r2SCAN meta-GGA gives CaGa6 [P4/mmm] a wavelength of the dip in R(λ) of 480 nm and a reflectivity at the bottom of the spectral dip of 61 %.
r2SCAN meta-GGA gives Yb2Pt [Pnma] a wavelength of the dip in R(λ) of 740 nm and a reflectivity at the bottom of the spectral dip of 54 %.
r2SCAN meta-GGA gives B2 ScAu a wavelength of the dip in R(λ) of 510 nm and a reflectivity at the bottom of the spectral dip of 23 %.
r2SCAN meta-GGA predicts that PrIrGe [Pnma] has a wavelength of the dip in R(λ) of 610 nm and a reflectivity at the bottom of the spectral dip of 43 %.